Calculated properties

Within r2SCAN, V_As× in Al₄NPAs₂ [Pmm2] (32-atom cell) is found to have a mean radial displacement of the defect's first coordination shell (positive outward) of -0.210 Å and a maximum atomic displacement in the host lattice of 0.373 Å.

The (10-10) surface of KSrBi [P63/mmc] (15.3 Å film) was studied in HSE06 (remark: doubtful: it includes the strain energy of another functional's geometry), where its surface energy σ equals 0.81 J/m^2.

Within HSE06, the (0 1 0) face of BaCuSbSe₃ [P2₁/m] (8.2 Å film) is found to have an EA of 2.83 eV.

Within MACE-MPA-0+D3(BJ) (machine-learned potential), V_As× (next to 3 Mo) in WMoAs₂Br₂ [P3m1] (24-atom cell, from the pure elements) is found to have an energy of formation of 0.96 eV.

Ca_Zn× in Ca₂Ni₂Zn [Immm] (40-atom cell) was studied in r2SCAN+rVV10, where its density of states N(E) averaged over approximately E_F ± 0.4 eV equals 0.491 states/eV per atom.

Ta3VN3 [Fmm2] was studied in PBEsol+DMFT, where its largest paramagnetic-state d-shell local moment at long times equals 0.813 μ_B, its largest instantaneous d-shell magnetic moment equals 1.946 μ_B and its quasiparticle mass enhancement factor m*/m_b equals 1.699.

Within r2SCAN+D3(BJ)-ATM+SOC, the (0 0 1) face of ScHf₄N₄ [I4/m] (9.0 Å film) is found to have a density of states N(E) averaged over approximately E_F ± 0.2 eV of 0.405 states/eV per atom.

Within r2SCAN, the (110) surface of RhZn [Pm-3m] (14.7 Å film) is found to have an average distance from each atom to its closest neighbor of 2.569 Å, a film thickness t from the outermost nuclear positions of 12.77 Å and a smallest interatomic separation of 2.537 Å.

V_O× (site 2 of 5) in magnesium chromate [C2/m] (24-atom cell, from the pure elements) was studied in SCAN (remark: doubtful: it includes the strain energy of another functional's geometry), where its energy of formation equals 3.28 eV.

Within optB86b-vdW, Se substituting for O (site 5 of 5) in Y2Si2O7 [P21/m] (1 in 28) is found to have a calculated maximum gap around the Fermi energy of 4.474 eV and a calculated E_gap (HOMO-LUMO) of 4.474 eV.

Mg₄SnSe₃Te₂ [Cm] was studied in PBEsol, where its median ħω of optical transitions equals 3.698 eV.

Within HSE06, the (101̄0) face of Sc₄RhCu₂Ga [R3̄m] (6.6 Å film) is found to have a work function of 3.45 eV.